Compound & Method & Remark & Site-to-site standard deviation of the oxygen vacancy filling energy (from ½F$_{2}$, charge 0 → +1, E$_{F}$ at the conduction band minimum) [eV] & Site-to-site standard deviation of the oxygen vacancy filling energy (from ½F$_{2}$, charge +2 → +1, E$_{F}$ at the conduction band minimum) [eV] \\
\hline
F_O defect in a-In-Ga-Zn-O with a cation ratio of In:Ga:Zn = 1:1:4 & DD-PBE0 & a learned potential made the glass; not checked against measurements; the sites that gave a value needn't be typical & 0.30 & 0.19 \\